DFT-r2SCAN predicts that an In atom (bonded to 6 O; 3.69 Å from the defect) at interstitial H (charge -1; as a hydroxyl; nearest metals In at 2.7 Å, In at 2.8 Å, In at 2.9 Å, In at 3.2 Å and In at 3.7 Å) in am-In₂O₃ (remark: not checked against measurements; a learned potential made the glass; metals trap two of the electrons, and in HSE06 such forms are almost never as stable as charge +1; without the cell's charged background, about 0.2 eV higher per unit of positive charge; with the core hole its sign may differ) has an initial-state contribution to the In 1s binding energy shift from the average over In atoms in the defect-free film of -0.38 eV and an In 1s binding energy shift in the initial-state approximation, relative to the same atom without the defect of 0.19 eV.
DFT-HSE06 gives tantalum replacing hafnium adjacent to zirconium replacing hafnium in hafnia (space group Pca2₁) (charge 0, spin 1/2, about C1 symmetry, nucleus: Ta with 7 O at 2.02 to 2.26 Å, part of the defect and with the most spin) (remark: transition-metal guests' couplings missed their lab check; the electron may be partly the host's own; the orbital term is left out, and may be large; the isotropic part lacks core polarization; in a test radical the isotropic part was over 25% off the all-electron value) a tantalum-181 axial hyperfine constant (A∥ − a)/2 of -75.2 MHz.
ωB97M-V/SMD//B3LYP-D4 predicts that the aqueous cleavage of the Ti-N bond of Ti(OOH)(OH)2-NHTi(OH)3 (a cluster model of titanium nitride in peroxide) by H2O2 (keeping its O-O bond) (3 added explicit waters, c(etchant) = 1 mol/L, via initial addition of the new group to the metal) (remark: this method missed its lab check; includes the metal's uptake of water; the metal may hold too few waters; forms with a further bridge, which can be much lower, were left out) has an E_rel(Int3) vs. separated reactants, bond unbroken, new non-aqua group on the metal of -142.0 kJ/mol and an electronic energy change from the isolated reactants to the product complex of -188.2 kJ/mol.
HSE06 on r²SCAN+rVV10 geometries gives non-polar orthorhombic (Pbcn) HfO2 with Ho on 6.25% of the cation sites and compensating vacancies on 1.56% of the O sites (stress-free, one quasi-random Hf30Ho2O63 cell) (remark: not checked against measurements; 4f levels left out) a calculated Eg (counting any defect levels) of 5.00 eV.
HSE06-D3(BJ)//r²SCAN+rVV10 with a ωB97M-V cluster correction predicts that the etch step (*Si)(*SiH)2Si(CH3) + HF(g) → (*Si)(*SiH)SiF(CH3) + *SiH2 (HF breaking the Si-Si chain bond) on Si(110) with a monolayer of H (one on each outermost Si atom) (simulation box with 1.25 nm² in-plane area) (remark: not checked against measurements) has a reactant adsorption energy (negative if bound) of -0.15 eV and a ΔE_rxn from isolated reactants to product of 0.13 eV.
r²SCAN on HSE06 geometries gives phosphorus replacing carbon adjacent to vanadium replacing silicon in 4H-silicon carbide (space group P6₃mc) (4H polytype, charge 0, spin 1, on the quasi-cubic site of C and the quasi-cubic site of Si, about C3v symmetry, nucleus: C with 4 Si at 1.93 to 1.94 Å and 1 V at 2.47 Å, 2.47 Å from the atom with the most spin) (remark: in a test radical the isotropic part was over 25% off the all-electron value) a ¹³C Fermi contact term a of 0.02 MHz and a b(¹³C) (where A∥ = a + 2b) of 0.18 MHz.
DFT-r2SCAN gives the Ti-H pair (Ti on Rh's site and interstitial H) in Rh (space group Fm-3m) (108-site supercell) a Ti–H separation in the most stable configuration found of 3.31 angstrom.
r²SCAN molecular dynamics gives the recoil ejection of Al from the surface of clean Al(111) + 14.5 O/nm² (Al kicked along the outward surface normal with 10.19 eV, bonded by 9 Al-Al and 3 Al-O bonds, 0.72 Å beneath the topmost atom, 0.83 nm² supercell, T = 0 K, single trajectory) a vertical rise Δz of Al at 53.35 fs of 3.57 angstrom, a vertical rise Δz of Al at 64.4 fs of 4.01 angstrom, a vertical rise Δz of Al at 81 fs of 4.53 angstrom and a vertical rise Δz of Al at 102 fs of 5.04 angstrom.
DD-RSH-CAM predicts that niobium replacing titanium in rhombohedral BTO has a minimum Nb–O interatomic distance in charge state +1 of 1.90 angstrom, a distance of the Nb atom from the lattice site, charge +1 of 0.10 angstrom, a minimum Nb–O interatomic distance in charge state 0 of 1.91 angstrom and a distance of the Nb atom from the lattice site, charge 0 of 0.12 angstrom.
HSE06 ΔSCF gives a Hf atom (bonded to 6 O at 2.05 to 2.27 Å and 1 F at 2.12 Å; bonded to the added F; 1.5 Å into the amorphous HfO2 from the interface) at an O vacancy with added F (charge +1; 0.1 Å into the amorphous Al2O3 from the interface) in a stack of a-HfO₂ on a-Al₂O₃ (remark: atoms' shifts narrowly missed their lab check; one small model of the interface; includes a wider rearrangement of the stack; atoms move off their sites; the frozen core made Hf's shifts 21% too large in test molecules) a Hf 4f chemical shift from the average binding energy in the bulk-like region of the amorphous HfO₂ in the absence of the defect of 0.53 eV.
harmonic transition-state theory on rev-vdW-DF2 gives dissociation of adsorbed CH₂CH into adsorbed CH₂ and CH on the Al-terminated (110) surface of D0₂₃ ZrAl₃ (remark: this method missed its lab check on barriers) a log10 k_fwd (s⁻¹) at 200 °C of 1.6, a log10 k_fwd (s⁻¹) at 300 °C of 3.6, a log10 k_fwd (s⁻¹) at 400 °C of 5.0 and a log10 of the backward rate constant in site⁻¹ s⁻¹ at 300 °C and unit coverages of -1.3.
PBEsol ΔSCF on HSE06 geometries predicts that an O atom (bonded to 3 Al at 1.77 to 1.99 Å; 2.5 Å from the defect's centre; 4.2 Å into the amorphous Al2O3 from the interface at the N face (000-1) of GaN) at interstitial H (charge -1; 4.2 Å into the amorphous Al2O3 from the interface at the Ga face (0001) of GaN) in a stack of Al₂O₃/GaN(0001) stack (remark: atoms' shifts narrowly missed their lab check; one small model of the interface; the glass has partly ordered) has an O 1s chemical shift from the average binding energy in the bulk-like region of the amorphous Al₂O₃ in the absence of the defect of -1.01 eV, an initial-state contribution to the O 1s core-level shift relative to the mean line position inside defect-free amorphous Al₂O₃ of -0.80 eV and a final-state contribution to the O 1s core-level shift relative to the mean line inside defect-free amorphous Al₂O₃ of -0.21 eV.
PBE0-D3(BJ)//ωB97X-D3(BJ) gives the gas-phase dissociation YCl3(PMe3) → YCl3 + PMe3 (remark: not checked against measurements) a 0 K bond dissociation energy of 1.55 eV.
PBEsol on r²SCAN geometries predicts that one impact of a neutral 25 eV Kr atom on bare Cu(111) surface (normal incidence, impact parameters 0.71 Å and 1.90 Å to two topmost Cu atoms, T = 0 K, at maximum force on the projectile) (remark: not checked against measurements; one trajectory, not a mean) has a PE vs. resting slab + distant projectile of 10.46 eV.
r²SCAN with semicore states predicts that an O atom (bonded to 4 Zn at 1.95 to 2.07 Å) in amorphous gallium zinc oxide with an atomic Ga:Zn ratio of 1:5 (sample 6, generated by quenching, no defect introduced) (remark: such values missed their lab check; a learned potential made the glass) has a NQCC C_Q for ¹⁷O of -1.67 MHz.
RPBE//r²SCAN+rVV10 predicts that the etch step (*N)3SiF + HCl(g) → (*N)2SiClF + *NH (HCl breaking the Si-N back bond) on amorphous Si3N4 with 4.3 NH2 and 4.3 NH per nm² (at the Si that starts bonded to F at 1.60, N at 1.73, N at 1.76 and N at 1.78 Å, whose 1.73 Å bond breaks, 1.16 nm² cell) (remark: not checked against measurements; a proton is already shared or passed in the adsorbed state; one patch of a glass that a learned potential made; one site of one small amorphous model; the surface is metastable, as it has a lower form) has a reactant adsorption energy (negative if bound) of -0.44 eV.
r²SCAN+rVV10 gives Hf(OtBu)4 adsorbed on Si0.5Ge0.5(100)-(2×1), with one H on each dimer atom (coverage 0.41 per nm², intact) (remark: one random arrangement of the alloy) a deformation energy of the surface of 0.01 eV, an adsorbate deformation energy of 0.08 eV, an interaction energy of the deformed adsorbate and surface of -0.81 eV and a nonlocal dispersion contribution to the adsorption energy of -0.74 eV.
HSE06-D3(BJ)//r²SCAN+rVV10 gives the reaction OH* + H2O2 → OOH* + H2O (surface group's replacement) on OH-terminated amorphous InGaZnO₄ (6.9 OH nm⁻²) (simulation box cross-sectional area: 1.16 nm2) (remark: one patch of a glass that a learned potential made) a slab ε_LUMO referenced to the vacuum level (after the step, any evolved gas removed) of -3.42 eV.
r²SCAN+rVV10 on rescaled PBEsol geometries predicts that the close-packed B-type step (triangular microfacet) on the (111) surface of nickel (space group Fm3̄m) (not reconstructed, height of one monolayer) (remark: this method missed its lab check) has an isolated-ledge energy per unit length extrapolated from vicinal surfaces with 4.9–13.4 Å wide terraces of 170.7 meV/Å.
DFT-r2SCAN gives a Si dangling bond (backed by two Si and one Ge) with added OH near the interface of SiO2 on Si0.5Ge0.5(001) strained to Si (d_int = 0.8 Å (in Si₀.₅Ge₀.₅, from interface #2)) (remark: one site in one model; the site was built around H, so may be tight; a lower structure may be missing; its depth differs with its charge; not checked against measurements) a BE relative to a free OH radical (positive = bound), charge state 0 initial and final of 4.56 eV, an E_bind (> 0 for bound) with respect to free OH•, EF at VBM(Si₀.₅Ge₀.₅) of 4.56 eV, a ΔEb (positive if bound) vs. free •OH, EF = (E_VBM + E_CBM)/2 of Si₀.₅Ge₀.₅ of 4.55 eV and an E_bind (> 0 for bound) with respect to free OH•, EF at CBM(Si₀.₅Ge₀.₅) of 4.34 eV.
r²SCAN on r²SCAN+rVV10 geometries predicts that 2H-MoTe₂ (P63/mmc) with a substitutional F_Te density of 2.6×10²⁰ cm⁻³ (1% of the Te sublattice) (3D bulk layered phase, charge-neutral ordered dopants, undoped r2SCAN+rVV10 cell, dopant site with only a mirror plane (m), no spin-orbit) (remark: not checked against measurements; another form is close in energy, and other methods may prefer it) has a height of the K conduction valley above the conduction band minimum, undoped host of 0.138 eV, a doping-induced change in the K conduction-valley energy relative to the CBM of -0.028 eV, a depth of the K valence valley below the VBM, undoped host of 0.071 eV and a change on doping of the energy by which the K valence valley sits below EV of 0.007 eV.
ωB97X-D3(BJ) predicts that the transition state of the gas-phase abstraction Ti(N(CH3)2)2Cl2 + CH3 → Ti(CH3NCH2)(N(CH3)2)Cl2 + CH4 (on the S = 1/2 spin surface) has an imaginary frequency magnitude of 1588 cm-1, a net charge of the first reactant fragment from Hirshfeld population analysis of 0.02 e and a Nα − Nβ on the first reactant fragment of 0.44.
RPBE//rev-vdW-DF2 predicts that the reaction CH3CH2OH* + F* → CH3CH2O* + HF* on Pt(111) (remark: a lower minimum lies just before the saddle; the top lies below the separated reactants or products) has a reaction barrier referenced to the separately adsorbed reactants of -0.02 eV.
ωB97X-D3(BJ) gives the gas-phase ligand exchange between Sn(N(CH₃)₂)4 and Si₂H₆ yielding Sn(N(CH₃)₂)3(SiH₃) and SiH₃N(CH₃)₂ an entropy of reaction at 298 K and 1 bar of 35.6 J/(mol K) and a zero-point energy difference (products minus reactants) of 2.8 kJ/mol.
r²SCAN with semicore states gives the 98 O atoms in amorphous 3:1:1 indium-gallium-zinc oxide (sample 8, generated by quenching, no defect introduced) (remark: such values missed their lab check; a learned potential made the glass) an avg. ¹⁷O QCC magnitude (C_Q, all sites) of 3.56 MHz, a mean absolute ¹⁷O C_Q of the 42 OM3 sites (M = metal) of 4.72 MHz and a mean absolute ¹⁷O C_Q of the 53 OM4 sites (M = metal) of 2.65 MHz.
ωB97X-D3(BJ) predicts that an intermediate of the gas-phase ligand exchange Ru(acac)2(CO)2 + AlCl3 → Ru(acac)Cl(CO)2 + Al(acac)Cl2 (singlet, with both the old and the new bonds; acac: acetylacetonate) has a length of the Ru–O bond that is cleaved in the reaction of 2.12 angstrom, a Mayer bond order of the reaction's scissile Ru–O bond of 0.20, a length of the Al–Cl bond that is cleaved in the reaction of 2.39 angstrom, a Mayer bond order of the reaction's scissile Al–Cl bond of 0.53, a Ru–Cl distance (bond formed in the reaction) of 2.36 angstrom and a Mayer bond order for the ruthenium–chlorine bond established in the course of the reaction of 0.80.
r²SCAN ΔSCF on r²SCAN+rVV10 geometries predicts that a C atom (bonded to 3 H and C) of intact adsorbed HNEtMe on bare Mo(110) (coverage 0.89 per nm²) (remark: not checked against measurements) has a core-level C 1s binding-energy shift (relative to C bonded to 3 H and C in gaseous HNEtMe, after adding the adsorbate-free surface's work function) of -0.94 eV, an initial-state part of the C 1s shift (relative to C bonded to 3 H and C in gaseous HNEtMe, after adding the adsorbate-free surface's work function) of 1.47 eV and a final-state (screening) part of the C 1s shift (relative to C bonded to 3 H and C in gaseous HNEtMe, after adding the adsorbate-free surface's work function) of -2.41 eV.
ωB97M-V/SMD//B3LYP-D4 predicts that the cleavage of the Si–N bond by aqueous F⁻ in the SiF₃-NHCH₃ cluster model of SiCN (3 extra explicit H2O, [etchant] = 1 M, associative alternative to the lowest pathway found) (remark: this method missed its lab check; ωB97M-V's Si-N barriers are far below those from measured etch rates) has a Gibbs energy of activation at 25 °C taken as the largest increase from the reactants or any preceding minimum of 43.7 kJ/mol.
DFT-HSE06 predicts that titanium replacing hafnium adjacent to an oxygen vacancy in hafnium orthosilicate (space group I4₁/amd) (global-minimum configuration found for each charge state) (remark: the supercell may bias an open shell's anisotropy; it may have changed its form; not checked against measurements) has a CTL (+1/0) referenced to the valence band edge, +2% in-plane biaxial strain on (001) of 3.989 eV.
r²SCAN+rVV10 gives GaMe3 adsorbed on bare WC(0001), ending in W (molecularly adsorbed at 1.14 per nm²) (remark: this method missed its lab check; at best metastable, as a reacted form is lower in r2SCAN+rVV10) an energy of adsorption, negative when adsorption is favorable of -2.17 eV.
r²SCAN with semicore states gives an O atom (bonded to 2 Ga and 1 Zn at 1.87 to 2.04 Å) in amorphous In-Ga-Zn oxide (In:Ga:Zn = 1:4:1) (defect-free, quenched sample 5) (remark: such values missed their lab check; a learned potential made the glass) a NQCC C_Q for ¹⁷O of -3.41 MHz.
rev-vdW-DF2 predicts that the band of the antisymmetric deformation of CH3 bonded to Al (2 modes per cell) at the reacting site after the step AlMe2(OiPr) → AlMe(OiPr)* + Me* on bare Ru(0001) (1.0 nm² cell) (remark: such values missed their lab check in r2SCAN+rVV10; the product may have lower forms) has an intensity-weighted mean harmonic frequency of 1389 cm-1.